polar orthorhombic Hf0.5Zr0.5O2 (space group 29) with cation-site Mg at 6.25% and compensating O vacancies on 3.12% of the O sublattice, (111) thin film, -2% epitaxial strain, one Hf15Zr15Mg2O62 SQS supercell, lowest unconstrained path found for ferroelectric switching of 32 f.u. by HSE06 on r2SCAN+rVV10 geometries -> calculated band gap Eg (at the transition state) 5.52 eV